## gas-phase ion-pair formation e⁻ + InCpMe2 → InMe2⁺ + Cp⁻ + e⁻
r2SCAN-D4//ωB97X-D3(BJ) results
remark: not checked against measurements
0 K thermochemical threshold energy: 6.64 eV

## electron-attachment-induced cleavage of vapor-phase CrOBr into neutral CrO and the atomic bromine anion
ωB97M-V//ωB97X-D3(BJ) results
remark: not checked against measurements
0 K thermochemical threshold energy: 0.42 eV

## amorphous indium gallium oxide with an atomic In:Ga ratio of 1:1, In atom (neighbours O at 2.10, 2.15, 2.16, 2.17 and 2.23 Å; nearest metal In at 3.23 Å; 5.01 Å from the defect) at interstitial H (charge 0; as a hydroxyl; nearest metals Ga at 2.4 Å, Ga at 2.6 Å, In at 2.7 Å, In at 2.8 Å and Ga at 2.8 Å)
r²SCAN results
remark: not checked against measurements; a learned potential made the glass; this method's Ga and In couplings were 30 to 70% too small in two measured radicals; the isotropic part lacks core polarization; this form is never the stable one in HSE06
A_iso(¹¹⁵In): 75.6 MHz
¹¹⁵In hyperfine coupling tensor principal component (smallest in magnitude): 74.8 MHz
principal value of A(¹¹⁵In) with the second-largest magnitude: 75.3 MHz
principal value of A(¹¹⁵In) with the largest magnitude: 76.7 MHz

## Mo(110) (clean surface), reaction C5H7O2* + H2O → Hacac + OH* at a full inhibitor layer of acetylacetone (enol) (bound by Hacac → C5H7O2* + ½ H2; 3.3 per nm²), slab cell with a surface area of 1.54 nm²
optB88-vdW//r2SCAN+rVV10 results
remark: r2SCAN+rVV10 missed its lab check on layers' densities and losses; a higher saddle may lie on the way; the reference surface relaxed to a lower form
transition-state energy relative to the separated reactants: 0.51 eV

## first intermediate in the aqueous cleavage of the Si-O bond of SiF3-OSi(NH2)3 (a cluster model of silicon oxynitride) by acid hydrolysis with H3O⁺, 3 further explicit waters, etchant at 1 mol/L, associative path; at this point: adduct
ωB97M-V/SMD//B3LYP-D4 results
Wiberg bond index of the Si–O bond to the leaving group: 0.68
IAO partial charge of the central Si: 2.05 e
intrinsic atomic orbital (IAO) charge of the departing oxygen: -1.01 e

## InGaZnO₄ in the amorphous phase, O atom (bonded to 1 In and 3 Zn; 3.97 Å from the defect) at interstitial H (charge +1; as a hydroxyl; nearest metals Ga at 2.3 Å, Zn at 2.4 Å, Zn at 2.6 Å, In at 2.8 Å and In at 2.8 Å)
LAK on r2SCAN geometries results
remark: such values missed their lab check; a learned potential made the glass; includes a lasting rearrangement of the glass
¹⁷O quadrupole coupling constant (C_Q): 4.34 MHz

## SiOCH model surface of methylated a-SiO₂ (2.8 Si-CH₃/nm², 1.4 OH/nm²), tricarbonyl(trimethylenemethane)ruthenium adsorbed on a full inhibitor layer of bis(dimethylamino)dimethylsilane (bound by SiMe2(NMe2)2 + H* → SiC4H12N* + C2H7N; 0.7 per nm²), in-plane cell area 1.45 nm², pressure of the gas 10 Pa
transition-state theory on HSE06-D3(BJ)//r2SCAN+rVV10 results
remark: not checked against measurements; one patch of a glass that a learned potential made; the slab may have a lower form; with estimated vibrations
log₁₀ of the equilibrium fractional surface coverage of the undissociated molecule at 250 °C, reactions excluded: -8.0

## oxygen vacancy in TiN(001)/m-HfO₂(010)/TiN(001) stack with 3.7 extra O atoms per nm², in m-HfO₂, 10.0 Å from the outermost atomic plane of the electrode at interface 1, coordinated by 3 Hf, 9.4×10¹³ cm⁻²
HSE06 results
remark: one site in one model; another charge is nearly as low
charge state at the electrode Fermi level: 1 e
number of electrons the electrode gains from the defect, from Bader analysis: 0.58
shortest distance between Hf atoms across the vacancy: 3.44 Å